Simulation summary

formula; space group; method; remark; result
TiMnFe4; F-43m, no. 216; r2SCAN; -; "volumetric mass density 7.01 g/cm^3; E_compound − E_competing phases -8 meV atom⁻¹; cohesive energy per atom 4.55 eV/atom; N(E_F) 0.43 per eV per atom"
Fd-3m LaRh2(111) on R-3m Sr3P2O8(0001); -; r²SCAN+rVV10 with HSE06 band edges; this method failed a lab check: a barrier's change between two metals on one substrate; "electron injection barrier 2.48 eV; hole injection barrier 5.05 eV"
Sc3Si5 contact on Cd2SeTe(110); -; r²SCAN with HSE06 band edges; "this method failed a lab check: a barrier's change between two contacts on one III–V crystal; this method failed a lab check: a barrier's change between two nitrides or other such compounds on Si or Ge"; "electron injection barrier -0.109 eV; hole injection barrier 1.21 eV"
PtSi(100) (Pnma) on Mg(0001) (P6_3/mmc), coincidence cell 4; -; r²SCAN+rVV10; -; "work of separation (WoS) 2.25 J/m^2; shortest interatomic distance across the interface 2.51 Å; ΔΦ (PtSi relative to Mg) 1.26 eV"
TiO2(100) (P4_2/mnm) with a BaGeO3(001) (P2_12_12_1) overlayer; -; r²SCAN+rVV10 with HSE06 band edges; -; "barrier height for holes going from BaGeO3 to TiO2 -1.53 eV; barrier height for electrons going from TiO2 to BaGeO3 0.598 eV"
CuAu(101) on α-cristobalite-type SiO2(001); -; r²SCAN+rVV10; -; separation between the metal and substrate slabs 1.10 Å
Fdd2 TiP2S6(110) on Pn-3m Ag2O(100); -; r²SCAN+rVV10; -; "work of separation (WoS) 0.795 J/m^2; shortest interatomic distance across the interface 1.52 Å; interface dipole barrier -0.00294 eV"
Y3Rh2Cd3; P-62m, no. 189; r2SCAN; -; "volumetric mass density 7.49 g/cm^3; E_compound − E_competing phases 1 meV atom⁻¹; cohesive energy per atom 3.91 eV/atom; N(E_F) 0.82 per eV per atom"
CsCl(110) (Pm-3m) with an AlInP2(100) (P-4m2) [zincblende (110)] overlayer; -; r²SCAN+rVV10 with HSE06 band edges; -; "barrier height for holes going from AlInP2 to CsCl 2.78 eV; barrier height for electrons going from CsCl to AlInP2 -1.62 eV"
CuI(110) (F-43m) on LaAlO3(110) (Pm-3m); -; r²SCAN+rVV10; -; "work of separation (WoS) 0.454 J/m^2; shortest interatomic distance across the interface 1.88 Å; interface dipole barrier 0.217 eV"
Al5C3N(0001) (P6_3/mmc) on PbTiO3(100) (P4mm); -; r²SCAN+rVV10; -; "work of separation (WoS) 1.78 J/m^2; shortest interatomic distance across the interface 1.88 Å; interface dipole barrier 0.122 eV"
CaMg2Bi2(0001) (P-3m1) on Ag2BaGeS4(110) (I-42m); -; r²SCAN+rVV10; -; "work of separation (WoS) 1.08 J/m^2; shortest interatomic distance across the interface 2.51 Å; interface dipole barrier -0.0865 eV"
CdP2(110) (Pna2_1) on WSe2(0001) (P6_3/mmc); -; r²SCAN+rVV10; -; "work of separation (WoS) 0.357 J/m^2; shortest interatomic distance across the interface 2.96 Å; interface dipole barrier 0.228 eV"
P63/mmc InGaO3(10-12) on Fm-3m SrTe(100); -; r²SCAN+rVV10 with HSE06 band edges; -; "barrier height for holes going from InGaO3 to SrTe -3.24 eV; barrier height for electrons going from SrTe to InGaO3 -2.14 eV"
Cu2O(110) (Pn-3m) with a RbTbSe2(10-14) (R-3m) overlayer; -; r²SCAN+rVV10 with HSE06 band edges; 4f levels left out; "barrier height for holes going from RbTbSe2 to Cu2O -0.351 eV; barrier height for electrons going from Cu2O to RbTbSe2 0.235 eV"
PtCoO2(0001) (R-3m) on top of Rb3AuO(110) (Pm-3m); -; r²SCAN+rVV10 with HSE06 band edges; this method failed a lab check: a barrier's change between two metals on one substrate; "electron injection barrier 0.800 eV; hole injection barrier 0.173 eV"
Fm-3m SrF2(110) on I4/mcm BaTe2(112); -; r²SCAN+rVV10; -; "work of separation (WoS) 0.538 J/m^2; shortest interatomic distance across the interface 2.62 Å; interface dipole barrier -1.72 eV"
Cu3AsS4(010) (Pmn2_1) with a Sr3P4(010) (Fdd2) overlayer; -; r²SCAN+rVV10 with HSE06 band edges; -; "barrier height for holes going from Sr3P4 to Cu3AsS4 0.0370 eV; barrier height for electrons going from Cu3AsS4 to Sr3P4 0.568 eV"
Im-3m Ta(100) on Fd-3m MgSc2S4(100); -; r²SCAN+rVV10 with HSE06 band edges; this method failed a lab check: a barrier's change between two metals on one substrate; "electron injection barrier 0.178 eV; hole injection barrier 2.43 eV"
CaF2(111) (Fm-3m) on AgCuS(001) (Cmcm); -; r²SCAN+rVV10; -; "work of separation (WoS) 0.518 J/m^2; shortest interatomic distance across the interface 2.15 Å; interface dipole barrier -1.01 eV"
YPtSb(110) (F-43m) with a CuBr(110) (F-43m) overlayer; -; r²SCAN+rVV10 with HSE06 band edges; -; "barrier height for holes going from CuBr to YPtSb -0.998 eV; barrier height for electrons going from YPtSb to CuBr 0.547 eV"
Au(001) on MoN(10−11); -; r²SCAN+rVV10; -; "interfacial cleavage energy 2.41 J/m^2; effective work of adhesion min(W_sep, 2γ_metal) 2.41 J/m^2; wetting angle θ 43.4 degrees; separation between the metal and substrate slabs 2.15 Å"
monolayer InOCl stacked on monolayer BiClTe; -; r²SCAN+rVV10; -; "interfacial binding energy (E_b) 9.01 meV Å⁻²; separation between the two sheets 3.56 Å; interfacial dipole step ΔV 0.00381 eV"
AlAs0.1875Sb0.8125/GaSb on In0.875Ga0.125As(001); -; HSE06+SOC; -; "barrier height for electrons going from AlAs0.1875Sb0.8125 to GaSb -0.202 eV; barrier height for holes going from AlAs0.1875Sb0.8125 to GaSb -0.591 eV; computed bandgap of AlAs0.1875Sb0.8125 1.45 eV; computed bandgap of GaSb 0.656 eV"